DFT results

HSE06 on r²SCAN geometries gives an In atom (bonded to 5 O at 2.03 to 2.47 Å) in amorphous In-Ga-Zn-O (In:Ga:Zn = 2:1:1) (defect-free, quenched sample 1) (remark: such values missed their lab check, which had only other elements; a learned potential made the glass) a quadrupole coupling C_Q of ¹¹⁵In of -335 MHz.
HSE06 on r²SCAN geometries predicts that an In atom (bonded to 4 O; 3.27 Å from the defect) at interstitial H (charge +1; as a hydroxyl; nearest metals Zn at 2.4 Å, Zn at 2.6 Å, In at 2.7 Å, In at 2.9 Å and Zn at 3.0 Å) in amorphous In-Ga-Zn-O (In:Ga:Zn = 5:1:6) (remark: such values missed their lab check, which had only other elements; a learned potential made the glass) has a quadrupole coupling C_Q of ¹¹⁵In of -178 MHz.
HSE06 on r²SCAN geometries predicts that an In atom (bonded to 5 O; 3.46 Å from the defect) at an O vacancy (charge +2; the missing O was bonded to 2 Ga and 1 Zn; nearest metals Ga at 2.3 Å, Zn at 2.4 Å, Ga at 2.4 Å, Ga at 3.1 Å and In at 3.5 Å) in InGaZnO4 (amorphous) (remark: such values missed their lab check, which had only other elements; a learned potential made the glass) has a quadrupole coupling C_Q of ¹¹⁵In of 166 MHz.
LAK on r²SCAN geometries predicts that an In atom (bonded to 5 O at 2.09 to 2.23 Å) in amorphous In-Ga-Zn-O (In:Ga:Zn = 3:1:2) (defect-free, quenched sample 3) (remark: such values missed their lab check, which had only other elements; a learned potential made the glass; the sign means little, as η is near 1) has a quadrupole coupling C_Q of ¹¹⁵In of 165 MHz.
r²SCAN with semicore states predicts that an In atom (bonded to 5 O at 2.02 to 2.33 Å) in amorphous In-Ga-Zn oxide (In:Ga:Zn = 4:2:3) (defect-free, quenched sample 3) (remark: such values missed their lab check, which had only other elements; a learned potential made the glass) has a quadrupole coupling C_Q of ¹¹⁵In of 211 MHz.
HSE06 on r²SCAN geometries predicts that an In atom (bonded to 6 O; 3.98 Å from the defect) at interstitial H (charge -1; as a hydroxyl; nearest metals Zn at 2.4 Å, Zn at 2.4 Å, Ga at 3.1 Å, In at 3.4 Å and Ga at 3.4 Å) in amorphous In-Ga-Zn-O (In:Ga:Zn = 1:1:4) (remark: such values missed their lab check, which had only other elements; a learned potential made the glass; metals trap two of the electrons, and in HSE06 such forms are almost never as stable as charge +1) has a quadrupole coupling C_Q of ¹¹⁵In of 351 MHz.
HSE06 on r²SCAN geometries gives an In atom (bonded to 5 O at 2.05 to 2.31 Å) in amorphous In-Ga-Zn oxide (In:Ga:Zn = 2:2:1) (defect-free, quenched sample 5) (remark: such values missed their lab check, which had only other elements; a learned potential made the glass) a quadrupole coupling C_Q of ¹¹⁵In of -354 MHz.
r²SCAN with semicore states predicts that an In atom (bonded to 5 O at 2.06 to 2.29 Å) in amorphous In-Ga-Zn oxide (In:Ga:Zn = 1:1:2) (defect-free, quenched sample 2) (remark: such values missed their lab check, which had only other elements; a learned potential made the glass) has a quadrupole coupling C_Q of ¹¹⁵In of -216 MHz.
r²SCAN predicts that an In atom (bonded to 5 O; 3.48 Å from the defect) at interstitial H (charge +1; as a hydroxyl; nearest metals In at 2.6 Å, In at 2.7 Å, In at 2.7 Å, In at 2.8 Å and In at 3.0 Å) in amorphous In-Zn-O with In:Zn = 5:1 (remark: such values missed their lab check, which had only other elements; a learned potential made the glass) has a quadrupole coupling C_Q of ¹¹⁵In of 135 MHz and a field-gradient asymmetry η of 0.88.
LAK on r²SCAN geometries gives an In atom (bonded to 5 O; 3.63 Å from the defect) at an O vacancy holding one H (charge +1; as H on metal; the missing O was bonded to 3 In; nearest metals In at 2.1 Å, In at 2.2 Å, In at 2.3 Å, In at 3.5 Å and In at 3.8 Å) in amorphous In-Ga-Zn-O (In:Ga:Zn = 10:1:1) (remark: such values missed their lab check, which had only other elements; a learned potential made the glass) a quadrupole coupling C_Q of ¹¹⁵In of -142 MHz.
HSE06 on r²SCAN geometries predicts that an In atom (bonded to 5 O; 3.16 Å from the defect) at an O vacancy holding one H (charge +1; as H on metal; the missing O was bonded to 1 In and 2 Ga; nearest metals Ga at 1.9 Å, Ga at 2.0 Å, In at 2.3 Å, In at 3.3 Å and Ga at 3.5 Å) in amorphous In-Ga-O with In:Ga = 1:2 (remark: such values missed their lab check, which had only other elements; a learned potential made the glass) has a quadrupole coupling C_Q of ¹¹⁵In of -211 MHz.
r²SCAN predicts that an In atom (bonded to 5 O; to 6 O without the defect; 3.66 Å from the defect) at an O vacancy (charge +2; the missing O was bonded to 1 Ga and 3 Zn; nearest metals Zn at 2.2 Å, Zn at 2.4 Å, Ga at 2.7 Å, Zn at 2.9 Å and In at 3.5 Å) in amorphous In-Ga-Zn-O (In:Ga:Zn = 1:2:1) (remark: such values missed their lab check, which had only other elements; a learned potential made the glass; the sign means little, as η is near 1) has a quadrupole coupling C_Q of ¹¹⁵In of -154 MHz and a field-gradient asymmetry η of 0.95.
HSE06 on r²SCAN geometries predicts that an In atom (bonded to 5 O; to 4 O without the defect; 3.60 Å from the defect) at an O vacancy (charge +2; the missing O was bonded to 4 In; nearest metals In at 2.2 Å, In at 2.3 Å, In at 2.3 Å, In at 2.7 Å and In at 3.6 Å) in amorphous In2O3 (remark: such values missed their lab check, which had only other elements; a learned potential made the glass; includes a lasting rearrangement of the glass) has a quadrupole coupling C_Q of ¹¹⁵In of -215 MHz.
HSE06 on r²SCAN geometries gives an In atom (bonded to 6 O at 2.11 to 2.46 Å) in amorphous In-Zn-O with In:Zn = 1:1 (defect-free, quenched sample 3) (remark: such values missed their lab check, which had only other elements; a learned potential made the glass) a quadrupole coupling C_Q of ¹¹⁵In of 233 MHz.
LAK on r²SCAN geometries gives an In atom (bonded to 6 O; 3.94 Å from the defect) at an O vacancy (charge +2; the missing O was bonded to 3 In and 1 Zn; nearest metals In at 2.3 Å, In at 2.3 Å, Zn at 2.6 Å, In at 2.6 Å and In at 3.7 Å) in amorphous In-Ga-Zn-O (In:Ga:Zn = 5:1:3) (remark: such values missed their lab check, which had only other elements; a learned potential made the glass) a quadrupole coupling C_Q of ¹¹⁵In of 199 MHz.
HSE06 on r²SCAN geometries gives an In atom (bonded to 5 O; 3.66 Å from the defect) at an O vacancy holding one H (charge +1; as H on metal; the missing O was bonded to 1 In and 2 Ga; nearest metals Ga at 2.1 Å, In at 2.3 Å, Ga at 2.7 Å, Ga at 3.3 Å and In at 3.5 Å) in amorphous In-Ga oxide (In:Ga = 3:1) (remark: such values missed their lab check, which had only other elements; a learned potential made the glass) a quadrupole coupling C_Q of ¹¹⁵In of 332 MHz.